Computed values

gaseous LaMe (name: methyllanthanum) was studied in PBE0-D3(BJ)//ωB97X-D3(BJ) (remark: not checked against measurements), where its ionization energy (adiabatic) equals 5.36 eV, its vertical electron affinity equals 0.58 eV, its EA_ad equals 0.63 eV and its vertical electron detachment energy of the anion equals 0.64 eV. Within rev-vdW-DF2//r2SCAN+rVV10, the etch step (*O)3SiF + HCOOH(g) → (*O)2SiF(OCHO) + *OH (HCOOH breaking the Si-O back bond) on OH-terminated SiO2(101) (α-cristobalite, single silanols, 4.9 OH nm⁻²) (1.63 nm² supercell) (remark: not checked against measurements) is found to have an adsorption energy ΔE_ads of the unreacted species (more negative = more strongly bound) of -0.64 eV, a ΔE_rxn from isolated reactants to product of 0.70 eV and a reaction energy at the most favourable site found (product relative to separated reactants) of -0.03 eV. Rh(CO) adsorbed on Rh(111) precovered with 9.9 AlCl per nm² (1.01 nm² cell) was studied in rev-vdW-DF2 (remark: the surface itself rearranges; the layer rearranges into a higher form than its reference, and a lower one may exist), where its q_Bader(ads) equals -1.24 e, its adsorption-induced work function change equals 0.90 eV and its highest harmonic wavenumber of the adsorbate equals 1995 cm⁻¹. Within harmonic transition-state theory on optB88-vdW//rev-vdW-DF2, *SiCHCH2 → *CH2CH + *Si over Cu(111) (remark: the same calculation in rev-vdW-DF2 missed its lab check on barriers; the saddle has no imaginary mode on a rigid slab) is found to have a log10 of the forward rate constant in s⁻¹ at 200 °C of 1.8, a log10 of the forward rate constant in s⁻¹ at 300 °C of 3.5, a log10 of the forward rate constant in s⁻¹ at 400 °C of 4.7 and a log₁₀(k_−1/s⁻¹), reverse step, per site with θ = 1 for each reacting adsorbate, T = 300 °C of 12.3.